First-principles data

PBEsol on HSE06 geometries predicts that H_i in beta-SiC (3C polytype, charge 0, spin 1/2, about Cs symmetry, nucleus: C with 1 H at 1.08 Å and 3 Si at 1.87 Å, 2.74 Å from the atom with the most spin) (remark: this charge is never the stable one; the cell is far too small for this state) has a carbon-13 contact hyperfine coupling of 36.0 MHz, a dipolar part of the ¹³C hyperfine interaction, (A∥ − A_iso)/2 of 0.81 MHz and a net unpaired spin inside the atomic Voronoi polyhedron of 0.010 electrons.

r²SCAN+rVV10 on rev-vdW-DF2 geometries predicts that an ordered monolayer of the alcohol C8H18O (R-OH → RO* + H*, R = octyl, H* on a surface anion) on pristine m-HfO2(-111) (4.58 molecules per square nanometre, with 2 in the computational cell) (remark: this kind of calculation missed its lab check; such changes were mostly too negative; protons moved, so the layer isn't quite the equation's product) has a work function change upon coating (vacuum level shift, no band bending) of -1.46 eV.